BiIn4Te3 (I4/mmm), iodine replacing tellurium (site 1 of 2), 1 in every 12 substituted by hybrid DFT (HSE06) -> density of states within about 0.4 eV of the Fermi level 0.337 states/eV per atom
TiVO4 (I41md) by TM -> density of states within about 0.4 eV of the Fermi level 0.284 states/eV per atom, spin polarisation near the Fermi level 96.41 %, largest spin moment on one atom 0.991 μB
Au6Cu (P4/mmm), neutral Au vacancy (10-fold site), 28-atom cell by hybrid DFT (HSE06) -> density of states within about 0.4 eV of the Fermi level 0.233 states/eV per atom
ordered Sn0.25Si0.75 (Pm), antimony replacing tin (site 3 of 3), 1 in every 6 substituted by WC -> density of states within about 0.4 eV of the Fermi level 0.201 states/eV per atom
RuFeSi (Cmcm), Co substituting for Fe, 25% Co by TM -> density of states within about 0.4 eV of the Fermi level 0.804 states/eV per atom, spin polarisation near the Fermi level -19.56 %, net spin moment of the cell 8.005 μB, largest spin moment on one atom 2.035 μB
BaIn2PtRh (P4/nmm) by DFT (LDA) -> density of states within about 0.4 eV of the Fermi level 0.489 states/eV per atom
NSc2Y (R-3m), neutral yttrium monovacancy, 36-site supercell by DFT (PBEsol) -> density of states within about 0.4 eV of the Fermi level 0.981 states/eV per atom
BRu (P-6m2) by rMGGAC -> density of states within about 0.4 eV of the Fermi level 0.287 states/eV per atom
SeSn (I4/mmm), bromine replacing selenium, 1 in every 18 substituted by DFT (PBEsol) -> density of states within about 0.4 eV of the Fermi level 0.189 states/eV per atom
IrPd2Zn5 (I4/mmm) by optB88-vdW -> density of states within about 0.4 eV of the Fermi level 0.291 states/eV per atom
Heusler Co2GeMn, arsenic replacing manganese, doped with 25% arsenic by r2SCAN+rVV10 -> density of states within about 0.4 eV of the Fermi level 0.299 states/eV per atom, spin polarisation near the Fermi level 62.25 %, net spin moment of the cell 18.1 μB, largest spin moment on one atom 3.426 μB
Al2GaHf3PdRh2 (Cm), cobalt replacing rhodium, 1 in every 6 substituted by hybrid DFT (HSE06) -> density of states within about 0.4 eV of the Fermi level 0.262 states/eV per atom
HfNi9Si2 (P4/mmm), neutral silicon monovacancy, 48-site supercell by r2SCAN+SOC -> density of states within about 0.4 eV of the Fermi level 0.712 states/eV per atom
ordered LaNiGe0.5Si0.5 (P4mm), copper replacing silicon, 1 in every 4 substituted by r2SCAN+rVV10 -> density of states within about 0.4 eV of the Fermi level 0.715 states/eV per atom
Cu2In2PdPtZr2 (P-4m2), neutral indium on the palladium site, 32-site supercell by optB88-vdW -> density of states within about 0.4 eV of the Fermi level 0.319 states/eV per atom
Cu2HfP2 (C2/m) by HSE03 -> density of states within about 0.4 eV of the Fermi level 0.100 states/eV per atom
Ga2Mg2Pt3 (R-3m), neutral platinum on the magnesium site, 28-site supercell by DFT (PBEsol) -> density of states within about 0.4 eV of the Fermi level 0.313 states/eV per atom
Al4Ca2CuGa3 (C222) by DFT (PBEsol) -> density of states within about 0.4 eV of the Fermi level 0.276 states/eV per atom
Al2C6HfNb7 (P3m1), boron replacing carbon (site 6 of 6), doped with 4.17% boron by DFT (r2SCAN) -> density of states within about 0.4 eV of the Fermi level 0.227 states/eV per atom
Ba2ScPd4Sb3 (C222), Rb substituting for Ba, 1 in 6 by DFT (PBEsol) -> density of states within about 0.4 eV of the Fermi level 0.556 states/eV per atom
MnSi2Y2 (C2/m) by hybrid DFT (HSE06) -> density of states within about 0.4 eV of the Fermi level 0.278 states/eV per atom, largest spin moment on one atom 3.712 μB
In5Te8Zn (C2), neutral tellurium monovacancy (site 4 of 4), 28-site supercell by hybrid DFT (HSE06) -> density of states within about 0.4 eV of the Fermi level 0.040 states/eV per atom
Mo3Se8Ti (P-6m2), iodine replacing selenium (site 2 of 4), 1 in every 24 substituted by rVV10 -> density of states within about 0.4 eV of the Fermi level 0.338 states/eV per atom
CN4NbZr4 (R-3m), neutral carbon on the nitrogen site (next to 6 Zr), 30-site supercell by DFT (PBEsol) (remark: doubtful: it relaxed to a cell whose proportions differ from the given one's by over 8%) -> density of states within about 0.4 eV of the Fermi level 0.306 states/eV per atom